Simulation summary

compound, case, method, remark, quadrupole coupling C_Q of ¹⁷O [MHz], field-gradient asymmetry η
amorphous InGaZnO4, "O atom (bonded to 1 In, 1 Ga and 1 Zn; 3.31 Å from the defect) at interstitial H (charge -1; as a hydroxyl; nearest metals Zn at 2.4 Å, In at 2.6 Å, In at 2.6 Å, Zn at 2.8 Å and In at 3.2 Å)", r2SCAN, "such values missed their lab check; a learned potential made the glass; it may ionize in a larger cell; metals trap two of the electrons, and in HSE06 such forms are almost never as stable as charge +1; includes a lasting rearrangement of the glass", -3.94, 0.88